Computed values

Task: estimate the r²SCAN result for P on the Si sublattice at the coincidence interface of Si-terminated CoSi₂(111) against bcc Ta(110) (substitution on the most open Si site at one solute atom per 1.22 nm², 5:8 surface-cell supercell, twisted 24.7°, Ta strained by 0.5% and -1.5%) (remark: not checked against measurements; an idealized interface, with no sites tried inside the Ta).
Answer: segregation energy E_seg (zero: solute substituting in bulk CoSi₂, negative: bound) -0.54 eV